HfSi3O8 [C2/m, no. 12]
functional: AM05
computed E_gap: 3.29 eV

YCI, nanosheet, +2.25% uniaxial strain along the shortest lattice vector
functional: LDA
WF: 4.67 eV

ordered Hf0.25Ti0.75O2 [Cmmm, no. 65]
functional: PBEsol
unit-cell edge length a: 6.551 Å
lattice parameter b: 6.592 Å
c: 6.026 Å
mass density: 5.744 g/cc
mean nearest-neighbour distance: 1.959 Å

Nb4Pt3P8 [P-4m2, no. 115]
functional: BLYP
remark: doubtful: it includes the strain energy of another functional's geometry
enthalpy of formation: -0.27 eV per atom

IrNi5Cu2Al8 [Cmmm]
functional: PET-OMat-S (machine-learned potential)
volume per atom: 12.6 Å³ per atom

HfFeGe [P-62m, no. 189]
functional: r2SCAN
density of states within about 0.2 eV of the Fermi energy: 0.567 states/eV per atom

Sn3Si5C4Ge4 [Pm, no. 6]
functional: PBEsol
density of states within about 0.4 eV of the Fermi energy: 0.291 states/eV per atom

Ba2LaTaO6 [C2/m, no. 12], -1% biaxial strain parallel to (001)
functional: PBEsol
volume per atom: 15.8 Å³ per atom

ordered Al0.5In0.5N [P3m1, no. 156]
functional: PBEsol
remark: doubtful
⟨ε_∞⟩: 6.359
zero-frequency electronic refractive index (directional average): 2.522

WAg [Cmme, no. 67]
functional: LDA
N(E_F): 0.456 states/eV per atom
average band velocity magnitude at E_F: 6.080 10⁵ m/s

Ga2AlSbAs2 [Imm2, no. 44]
functional: PET-OMat-S (machine-learned potential)
modulus of rigidity (Hill average): 33.51 GPa
Hill-averaged Young's modulus: 83.50 GPa
Poisson's ratio (Voigt–Reuss–Hill average): 0.246
Vickers hardness (empirical model): 5.060 GPa
polycrystalline longitudinal sound velocity: 4.602 km/s
aggregate shear-wave velocity V_S: 2.671 km/s

AlIn5As6 [Cm, no. 8], uniaxial strain ∥ [010]: +2%
functional: PBEsol
strain-induced change in total energy: 2.193 meV per atom
uniaxial stress (tension positive): 1.433 GPa

Pb2HfZrO6 [P4/mmm, no. 123]
functional: AM05
remark: doubtful: it includes the strain energy of another functional's geometry
enthalpy of formation: -2.54 eV per atom

Sr2SbNbO6 [I4/m, no. 87]
functional: revTPSS
enthalpy of formation: -2.40 eV per atom

HfTiWN3 [P3m1, no. 156]
functional: PET-OMAD-S (machine-learned potential)
modulus of rigidity (Hill average): 97.98 GPa
Hill-averaged Young's modulus: 264.1 GPa
elastic stiffness coefficient c11: 395.2 GPa
elastic stiffness coefficient c12: 189.3 GPa
elastic stiffness coefficient c13: 270.8 GPa
elastic stiffness coefficient c33: 365.9 GPa

LaGe2TaO8 [I-4m2, no. 119]
functional: revPBE
enthalpy of formation: -2.20 eV per atom